{"formula": "hydroxylated rutile SnO2(110), with 4.7 terminal OH and 4.7 bridging OH per nm²", "case": "band of the torsion of OH bonded to Sn (3 modes per cell), cell covering 1.3 square nanometres", "xc": "rev-vdW-DF2", "remark": "not checked against measurements", "infrared intensity per cell for polarization perpendicular to the surface [km/mol]": 41}
{"formula": "an O vacancy holding one H in amorphous InGaZnO4 (cooled at 3 K/ps)", "case": "mean over 3 sites with 1 In + 1 Ga + 1 Zn around the site", "xc": "HSE06", "remark": "a learned potential made the glass; not checked against measurements; leaves out levels buried in the valence band; some of its traps are shallow in r2SCAN, and may ionise in a larger cell", "filled KS defect level vs. CBM, q = -1 [eV]": -1.15}
{"formula": "HfO2, o-phase, Pbca, antipolar", "case": "on a (011) polar-phase template at +2% epitaxial strain, each phase in its own minimum-energy orientation", "xc": "r²SCAN", "remark": "not checked against measurements", "energy difference from the polar Pca2_1 film, E − E_film(Pca2_1) [meV per formula unit]": -0.4}
{"formula": "wurtzite GaN", "sg": "P6_3mc", "case": "substitutional beryllium on the gallium site (Be_{Ga}), charge state -1, free-carrier scattering neglected, defect concentration 1 × 10²⁰ cm⁻³, directionally averaged", "xc": "HSE06 (partly with r²SCAN force constants) + T-matrix and Boltzmann transport", "remark": "the same calculation in r2SCAN missed its lab check on dopants that give free carriers; the defect's scattering is probably a little low", "phononic thermal conductivity kph at 200 K [W/m·K]": 256, "phononic thermal conductivity kph at 400 K [W/m·K]": 120, "phononic thermal conductivity kph at 600 K [W/m·K]": 80.1}
{"formula": "AlMe3 adsorbed on amorphous SiO2 with 4.1 F per nm²", "case": "coverage 0.69 per nm², reacted: split into AlC2H6 (on F and O) and CH3 (on Si), 1 Al-C bond opened", "xc": "HSE06-D3//r²SCAN+rVV10", "remark": "not checked against measurements; one small patch, and a learned potential made the glass; counts from the monomer, though the vapour can be largely dimers; the surface is metastable, as it has a lower form; other products may be lower", "reactive adsorption energy E_ads vs. gas-phase adsorbate (more negative = stronger binding) [eV]": -2.29}
{"formula": "clean Ir(111)", "case": "reaction InMe3 → InMe2* + Me* (dissociative adsorption), cell cross-section 1.02 nm² parallel to the surface", "xc": "r²SCAN+rVV10", "remark": "not checked against measurements", "energy change on going from the separated reactants to the product [eV]": -2.81}
{"formula": "diamond cubic Si", "sg": "Fd-3m", "case": "Pd on Si's site, charge +1, spin 1/2, about C3v symmetry, nucleus: Pd with 4 Si at 2.38 to 2.40 Å, part of the defect, 2.4 Å from the atom with the most spin", "xc": "DD-PBE0 on HSE06 geometries", "Voronoi spin population of the atom [electrons]": 0.173}
{"formula": "body-centered cubic Mo", "case": "relaxed using the r2SCAN functional", "xc": "LAK + Boltzmann transport with a constant relaxation time", "remark": "the same calculation in r2SCAN missed its lab check on Hall coefficients for a constant mean free path; the mean Hall coefficient's sign depends on the scattering that is assumed", "ordinary low-field Hall coefficient RH at 295 K (negative for electrons) [×10⁻¹⁰ m³/C]": 0.836}
{"formula": "reaction tmm* → CH2C(CH)CH2* + H* on Ru(10-15)", "case": "tmm: trimethylenemethane", "xc": "rev-vdW-DF2", "remark": "not checked against measurements", "surface reaction energy ΔE, each adsorbate in its own cell [eV]": -0.32}
{"formula": "h-BN", "sg": "P63/mmc", "case": "interstitial Mn, with the pure elements as reservoirs", "xc": "HSE06", "remark": "a lower state may be missing; a hybrid suits this metal reservoir poorly; not checked against measurements", "formation energy ΔEf with the Fermi level at the center of the bandgap [eV]": 3.06, "favoured charge state with the Fermi energy at the middle of the band gap [e]": 1, "defect formation energy of the +2 charge state for EF at the valence band edge [eV]": -1.63, "defect formation energy of the +1 charge state for EF at the valence band edge [eV]": 0.30, "defect formation energy of the 0 charge state for EF at the valence band edge [eV]": 3.89, "defect formation energy of the -1 charge state for EF at the valence band edge [eV]": 9.35}
{"formula": "gas-phase reaction P(CF3)Cl2 → PCl2 + CF3", "xc": "CCSD(T)//PBE0-D3(BJ)", "ΔH_diss(298 K) of the bond [kJ mol⁻¹]": 266.2}
{"formula": "one Ne atom on free-standing graphene with a 21.8° tilt boundary of pentagons and heptagons", "xc": "HSE06-D3(BJ) on r²SCAN+rVV10 geometries", "remark": "r2SCAN+rVV10 missed its lab check on the few such cases measured; partly strain, at r2SCAN+rVV10's lattice constant", "permeation TS energy (gas-phase reference) [eV]": 13.20, "permeation barrier from the physisorbed state [eV]": 13.23}